First-principles data

| compound | space group | system | experiment | method | result |
|---|---|---|---|---|---|
| SnScTe | P4/nmm, no. 129 | - | - | r2SCAN | total magnetic moment per atom 0.00 Bohr magnetons per atom |
| ZnNiErSi2 | I-4m2, no. 119 | (103) surface, NSP calculation | - | r2SCAN | specific surface energy 1.41 J/m² |
| Zr2Ta3C4O | R-3m | - | - | isotropic Eliashberg theory in r2SCAN | superconducting transition temperature from isotropic Eliashberg theory 15.0 K |
| α-iron oxyhydroxide | - | - | formation enthalpy -559.3 kJ/mol (goethite (α), 298 K) | r2SCAN+rVV10 | E_form -1.48 eV/atom |
| Bi2Al4InSb3 | C2, no. 5 | - | - | AMSET (on HSE06's bands) | μ_e in the photodiode 1104.8 cm²/Vs; hole drift mobility in the photodiode 471.1 cm²/Vs |
| InTbF4 | P3m1, no. 156 | (20-21) surface | - | r2SCAN | specific surface energy 0.34 J/m² |
| La2SbTe | R-3m | - | - | r2SCAN+rVV10 | mass density 6.36 g cm⁻³; formation energy ΔE_cp relative to the most competing phases -5 meV atom⁻¹; cohesive energy per atom 5.14 eV/atom; DOS(E_F) 0.45 per eV per atom |
| Pd6Ti3CaSr2Sb6 | P3m1, no. 156 | - | - | r2SCAN | bulk modulus B 76 GPa |
| MoNS | R-3m, no. 166 | - | - | r2SCAN+rVV10 | bulk modulus B 87 GPa |
| Pt7Mn5 | Pmmm, no. 47 | (111) surface | - | r2SCAN | work function Φ 4.58 eV |
| PdCuSe2Cl | Pnma, no. 62 | - | - | r2SCAN+rVV10 | total magnetic moment per atom 0.00 Bohr magnetons per atom |
| Sn3Ca2SrN6 | P-3m1, no. 164 | - | - | HSE06 | calculated E_g^dir 2.64 eV |